crystal & symmetry & case & functional & remark & lowest resonant phonon-scattering frequency (sharp or broad, from the scattering phase shifts) [THz] \\
\hline
zinc-blende SiC & - & Mn replacing Si, neutral, 3 unpaired electrons & r2SCAN + T-matrix & not checked against measurements; leaves out scattering by the defect's spin or reorientation; rough, as its electronic state depends on the k-points; rough, as an atom is too loosely held to be harmonic; sensitive to a small gap between the defect's levels & 1.3 \\
β-Si₃N₄ & P6₃/m, hexagonal & Mg replacing Si, neutral, 2 unpaired electrons & HSE06 (partly with r2SCAN force constants) + T-matrix & not checked against measurements; leaves out scattering by the defect's spin or reorientation; this method makes the pure crystal's conductivity far too high; the force constants are rough & 5.3 \\
zinc-blende BP & F-43m & Sb on P's site, neutral & r2SCAN + T-matrix & not checked against measurements & 4.7 \\
wurtzite AlN & P6₃mc, hexagonal & Al vacancy, charge -3 & PBEsol (partly with r2SCAN force constants) + T-matrix & not checked against measurements; the defect's scattering is probably a little low; a charged defect's resonance can depend on the cell's size; a lower structure may have been missed; this charge state may not be the stable one; rough, as a distortion around the defect is nearly unstable & 2.6 \\
C & Fd-3m, cubic & interstitial Co atom, charge -1 & HSE06 (partly with r2SCAN force constants) + T-matrix & not checked against measurements; from a small supercell, whose images affect the defect strongly & 6.0 \\
zinc indium gallium oxide ZnInGaO₄ & R3m, rhombohedral & Ce replacing Ga, ordered model, charge +1 & HSE06 (partly with r2SCAN force constants) + T-matrix & not checked against measurements; the defect's scattering is probably a little low; a charged defect's resonance can depend on the cell's size; the real, disordered material conducts heat much less well & 2.3 \\
Ge-I & - & Li on a lattice site, charge -3, Li relaxed off the site, like an interstitial beside a vacancy & HSE06 (partly with r2SCAN force constants) + T-matrix & not checked against measurements; rough, as its electronic state depends on the k-points; rough, as an atom is too loosely held to be harmonic & 1.6 \\
corundum (Al₂O₃) & - & interstitial F atom, charge -1 & HSE06 (partly with r2SCAN force constants) + T-matrix & not checked against measurements; the defect's scattering is probably a little low; a charged defect's resonance can depend on the cell's size & 5.4 \\